DFT results

VSnS4 (P3m1), biaxially strained by -2.25% in the (0001) plane, cell otherwise fixed by LDA -> largest spin moment on one atom 1.216 μB